H<sub>2</sub>(ads) on a-HfO<sub>2</sub>, OH site density 6.7 /nm², associative (non-dissociative) adsorption at 0.84 nm⁻² by r2SCAN+rVV10 (remark: one small patch, and a learned potential made the glass) → deformation energy of the substrate 0.00 eV, energy cost of distorting the adsorbate from its free geometry to its adsorbed geometry 0.00 eV, interaction energy between the deformed adsorbate and the deformed surface -0.13 eV, non-local van der Waals contribution to the adsorption energy -0.06 eV, change in vibrational zero-point energy (ZPE) due to adsorption 0.07 eV, harmonic wavenumber of the highest-frequency adsorbate mode 4328 1/cm
polar orthorhombic ZrO<sub>2</sub> (space group Pca2_1) with 3.12% of the cations replaced by In and 3.12% by Ta, fully relaxed, one Zr<sub>30</sub>InTaO<sub>64</sub> special quasirandom structure (SQS), single-domain, x_1 along the long axis and x_3 along P, with P referenced to fluorite by PBEsol (remark: not checked against measurements) → second-order elastic constant C11 356 GPa, second-order elastic constant C22 372 GPa, second-order elastic constant C33 360 GPa, second-order elastic constant C23 125 GPa, second-order elastic constant C13 109 GPa, second-order elastic constant C12 142 GPa
*AlH<sub>3</sub>Cl → *AlH<sub>3</sub> + *Cl over Mo(110) by optB88-vdW//rev-vdW-DF2 (remark: this method puts whole depositions too far uphill; a bond is so stretched that an adsorbate may be little more than its pieces) → energy change of the surface reaction, each species adsorbed on its own -0.51 eV
a parallel bilayer of CdI2-type ZnCl2 on H-MoTe2 in AbA CaB stacking, sites lettered from the bottom, anions in capitals, strained to a common lattice by r2SCAN+rVV10 (remark: not checked against measurements; rough, as the fitted sliding curve is poor) → frequency of the shearing vibration between rigid layers 12.5 1/cm
gaseous Al(N(CH3)2)(C2H5)2 by PBE0-D3(BJ) → center-to-ligand Al-C distance 1.966 Å, center-to-ligand Al-N distance 1.782 Å, intrinsic atomic orbital (IAO) charge on the central Al 1.11 e, QTAIM charge on the central Al atom 2.31 e
polar orthorhombic (Pca21) ZrO2 with Yb on 18.8% of the cation sites and compensating vacancies on 4.69% of the O sites, stress-free, one quasi-random Zr26Yb6O61 cell, single domain, axis 1 the long one and 3 along the polarization as counted from fluorite by r2SCAN+rVV10 (remark: the polar phase is strongly distorted; functionals disagree widely) → clamped-ion piezoelectric coefficient e33 0.40 C/m², internal-strain term of e33 -0.49 C/m²
Co(CO)(NO) adsorbed on Al/Co-terminated CoAl(110) by optB88-vdW//rev-vdW-DF2 (remark: the same calculation in rev-vdW-DF2 missed its lab check) → formation energy referenced to solid Co and gas-phase CH<sub>4</sub>, H<sub>2</sub>O, NH<sub>3</sub> and H<sub>2</sub> 2.92 eV
3-atom W cluster on Ru(0001), with a full layer of H in fcc hollows, minimum-energy geometry found, adsorbate–surface reaction allowed by RPBE (remark: the same calculation in r2SCAN+rVV10 missed its lab check; it reacts with the surface, and a lower structure may well be missing) → E<sub>b</sub>/n relative to isolated adatoms (positive = attractive) 1.53 eV, per-atom energy with the bulk metal as zero 1.33 eV, cohesive energy per atom of the adsorbed cluster, including its bonding to the surface, vs. free atoms (positive = bound) 6.32 eV
hydrogenated amorphous silicon carbonitride (SiCN:H) with 39% H (modelled as Si36N22C28H54), reaction Si-C + HBr → Si-Br + H-C of one molecule with one Si-C bond, at one 1.87 Å bond picked for a low product, with the attacked Si bonded to 1 H, 1 N and 2 C, and the leaving C to 4 Si at angles of 104°, 108° and 129° to the bond by PBE0-D3(BJ) on r2SCAN+rVV10 geometries (remark: the glass is a bond-switching model) → computed band gap at Γ of the host cell before the molecule is added 5.49 eV, computed Γ-point band gap of the supercell in the pre-reaction complex 5.49 eV, computed band gap E<sub>g</sub> of the simulation cell (Γ point, product) 5.56 eV
3C-carborundum, vacancy-H pair (V<sub>Si</sub>–H<sub>i</sub>), 3C polytype, charge -1, spin 1, about C3v symmetry, nucleus: C with 1 H at 1.10 Å and 3 Si at 1.86 Å, 3.31 Å from the atom with the most spin by HSE06 → smallest-magnitude principal component of the carbon-13 HFC tensor -5.84 MHz, middle principal component of the carbon-13 HFC tensor (ordered by magnitude) -5.84 MHz, principal ¹³C hyperfine coupling constant of largest magnitude -6.18 MHz, core spin-polarisation contribution to the ¹³C Fermi contact term -0.43 MHz
BMe3 adsorbed on β-Si3N4(0001) with 6.0 NH2 and 6.0 NH per nm², coverage 0.67 per nm², intact by r2SCAN+rVV10 (remark: not checked against measurements) → binding energy to the surface (negative if bound) -0.86 eV
aluminium arsenide (AlAs) (space group F-43m, No. 216), 30° partial dislocation of Shockley type, Burgers vector 1/6⟨112⟩, line along ⟨110⟩, glide plane (111), core structure: glide set, with its core atoms paired along the line, dipole array with cores 19 Å apart by HSE06 on r2SCAN geometries (remark: this method missed its lab check) → E<sub>HOMO</sub> − E<sub>VBM</sub>(bulk) over both dislocation cores, with bulk E<sub>g</sub> = 2.09 eV 0.68 eV, lowest empty electronic level of the two cores, referenced to the bulk E<sub>v</sub> (E<sub>g</sub>,bulk = 2.09 eV) 1.83 eV
PdAl<sub>2</sub> (space group Fm-3m, No. 225) by HSE06 (remark: not checked against measurements) → specific Sharvin conductance, (001) plane 0.969 ×10¹⁵ S/m², specific Sharvin conductance, (110) plane 0.930 ×10¹⁵ S/m², specific Sharvin conductance, (111) plane 0.983 ×10¹⁵ S/m², orientation-averaged ballistic conductance per unit area 0.961 ×10¹⁵ S/m²
Si<sub>4</sub>O<sub>5</sub>N<sub>2</sub>/Si(001) stack, N vacancy (charge +1; 3.0 Å into the amorphous Si4O5N2 from the interface; nearest its centre are O at 0.1 Å, Si at 1.8 Å and Si at 1.8 Å) in a stack by PBEsol on HSE06 geometries (remark: atoms' shifts narrowly missed their lab check; one small model of the interface; atoms move off their sites) → initial-state O 1s binding energy shift due to the defect, for a single atom 3.2 Å from the defect centre 0.57 eV, initial-state Si 2p binding energy shift due to the defect, for a single atom 3.2 Å from the defect centre 0.79 eV, initial-state Si 2p binding energy shift due to the defect, for a single atom 3.3 Å from the defect centre 0.65 eV
hydroxylated α-cristobalite SiO<sub>2</sub>(101) (single silanols, 4.9 OH/nm²), C atom (bonded to 3 H and C; one of 4 alike) of intact adsorbed Ti(OEt)4, coverage 0.61 × 10¹⁴ cm⁻² by HSE06 ΔSCF on r2SCAN+rVV10 geometries (remark: not checked against measurements) → core-level C 1s binding-energy shift (relative to C bonded to 3 H and C in gaseous Ti(OEt)4) -0.43 eV
single Ga adatom on clean GaN(10-10) by transition-state theory on rev-vdW-DF2 with r2SCAN+rVV10's prefactor (remark: the same calculation in r2SCAN+rVV10 missed its lab check on barriers; the prefactor is assumed, and may be tenfold off) → adatom hop rate per path along the easy diffusion direction at 25 °C 8.3e+07 s⁻¹, adatom hop rate per path along the easy diffusion direction at 100 °C 7.1e+08 s⁻¹, adatom hop rate per path along the easy diffusion direction at 250 °C 8.3e+09 s⁻¹, adatom hop rate per path along the easy diffusion direction at 400 °C 3.2e+10 s⁻¹
gaseous Co(OH)2, name: dihydroxocobalt by B2GP-PLYP-D3(BJ)//ωB97X-D3(BJ) (remark: not checked against measurements; spin-contaminated; an electronic state is unsure) → vertical detachment energy of the anion 1.29 eV
amorphous multicomponent oxide with In, Ga and Zn cations in a mole ratio of 2:1:1, O atom (bonded to 1 In and 2 Ga; 3.34 Å from the defect) at an O vacancy holding one H (charge +1; as H on metal; the missing O was bonded to 1 In, 1 Ga and 1 Zn; nearest metals Ga at 1.8 Å, In at 2.3 Å, Zn at 2.6 Å, Ga at 3.3 Å and Zn at 3.5 Å) by LAK on r2SCAN geometries (remark: such values missed their lab check; a learned potential made the glass) → ¹⁷O QCC (C_Q) 4.70 MHz
the gas-phase reaction SiF4(OH2) → SiF4 + H2O by r2SCAN-D4//PBE0-D3(BJ) (remark: not checked against measurements; a ligand is only loosely held) → bond dissociation enthalpy at 298 K 14.3 kJ mol⁻¹
substrate-free cubic CeO<sub>2</sub> film (Fm-3m fluorite phase, (110) orientation, 8 cation layers), after adsorption of 4 H<sub>2</sub>O per 42 Å² on each of the two surfaces by r2SCAN on r2SCAN+rVV10 geometries (remark: not checked against measurements; sensitive to the arrangement of H) → abs. face-to-face vacuum-level offset 0.00 eV
Si(001)-(2×1):H at an in-plane strain of −1.5%, reaction H(g) + H* → H2(g) (abstraction by a radical) at a surface Si atom, 2.29 nm² slab cell by r2SCAN+rVV10 (remark: not checked against measurements) → energy of reaction between isolated reactants and isolated products -1.15 eV, reaction energy ΔE, separated reactants → adsorbed products (before desorption) -1.18 eV, desorption energy of the gas-phase product 0.02 eV
gaseous Si(CF3)Cl, name: chloro(trifluoromethyl)silicon by ωB97M-V//ωB97X-D3(BJ) → Si 3p weight in the excess-electron MO of the relaxed anion 85 %, Cl 3p weight in the excess-electron MO of the relaxed anion 8 %, excess-electron orbital RMS radius (optimised anion) 1.9 Å
SrHgSn (space group P63mc), r2SCAN structure by r2SCAN + spin-orbit coupling (remark: its Fermi surface is small, so slight doping could change this greatly) → average carrier speed at the Fermi level 6.15 ×10⁵ m/s
Pt<sub>5</sub>TlP (space group P4/mmm, No. 123), r2SCAN lattice parameters and atomic positions by LAK + Boltzmann transport with a constant mean free path (remark: the same calculation in r2SCAN missed its lab check; a component's sign depends on the scattering that is assumed) → ordinary low-field Hall coefficient R<sub>H</sub> for B ∥ a at 295 K (negative for electrons) -1.31 ×10⁻¹⁰ m³/C, R<sub>H</sub> (ordinary, B → 0, B ∥ c, T = 295 K, negative if electron-like) 19.4 ×10⁻¹⁰ m³/C, ordinary ⟨R<sub>H</sub>⟩ (295 K, B → 0, orientation average) 5.59 ×10⁻¹⁰ m³/C
B-tantalum(V) oxide, K substitutional on Ta by HSE06 (remark: this charge state isn't settled) → K–O nearest-neighbour bond length for charge +4 2.50 Å, displacement of K from the lattice site in charge state +4 1.00 Å, K–O nearest-neighbour bond length for charge +1 2.47 Å, displacement of K from the lattice site in charge state +1 1.25 Å, K–O nearest-neighbour bond length for charge -1 2.43 Å, displacement of K from the lattice site in charge state -1 0.94 Å
isolated neutral Li–I diatomic system, lowest state found, referenced to the free atoms by scalar-relativistic r2SCAN (remark: not checked against measurements) → E<sub>int</sub> at R = 0.35 Å 929.6 eV, E<sub>int</sub> at R = 0.4 Å 671.7 eV, E<sub>int</sub> at R = 0.45 Å 502.4 eV, E<sub>int</sub> at R = 0.5 Å 383.6 eV, E<sub>int</sub> at R = 0.6 Å 229.9 eV, E<sub>int</sub> at R = 0.7 Å 140.6 eV
near-interfacial C DB (three back bonds to Si) with added H in a stack of SiO<sub>2</sub> on (11-20)-face 4H-SiC, 4H-SiC side, 0.9 Å from interface no. 2 by r2SCAN (remark: one site in one model; a lower structure may be missing; the same calculation in HSE06 missed its lab check) → passivation energy E<sub>pass</sub> vs. H<sub>2</sub> molecules at E<sub>F</sub> = E<sub>v</sub> + E<sub>g</sub>/2 of 4H-SiC (exothermic if negative) -1.92 eV
an extra Cu atom in amorphous W2N, relaxed from the largest voids, mean over sites by r2SCAN (remark: a learned potential made the glass) → Q<sub>B</sub>(Cu), relaxed site 0.17 e, atomic volume of Cu at its relaxed site from Bader analysis 11.4 Å3, magnetic moment on Cu at its relaxed site 0.0 μB, minimum interatomic distance to Cu at its resting site 2.03 Å
amorphous Si:H at 10 at.% H concentration (cell composition H<sub>12</sub>Si<sub>108</sub>), reaction Si-Si + NH3 → Si-NH2 + H-Si of one molecule with one Si-Si bond, attack on Si bonded to 4 Si at one representative 2.37 Å bond, displacing Si bonded to 4 Si at 90°, 96° and 116° to the breaking bond by r2SCAN+rVV10 (remark: a learned potential made the glass; other bonds change too; some cells of the glass have a lower form) → ZPE correction to the energy of the unreacted molecule next to the bond (relative to the free gas and bare glass) 0.12 eV, ZPVE contribution to the reaction energy ΔE<sub>r</sub> (w.r.t. the gas-phase reactant and guest-free glass) 0.00 eV
gas-phase dissociation GeHMe → GeH + CH3 by ωB97M-V//ωB97X-D3(BJ) (remark: not checked against measurements) → bond cleavage energy at 0 K 2.69 eV
Ti(N(CH3)2)CpN adsorbed on N/Ti-terminated TiN(100) by r2SCAN+rVV10//rev-vdW-DF2 (remark: the same calculation in rev-vdW-DF2 missed its lab check) → formation energy taking Ti(s), CH<sub>4</sub>(g), NH<sub>3</sub>(g) and H<sub>2</sub>(g) as the reference states 4.75 eV
amorphous phase of Si<sub>4</sub>O<sub>5</sub>N<sub>2</sub>, one Cl2 molecule, most stable site in a single supercell, center 2.89 Å from the nearest unperturbed host atom, shortest guest–host distance d(Cl–O) = 3.02 Å by r2SCAN on r2SCAN+rVV10 geometries (remark: not checked against measurements; a learned potential made the glass; for the intact gas, which may also react with the glass) → dissolution energy (referenced to the free gas, negative if favorable) -0.05 eV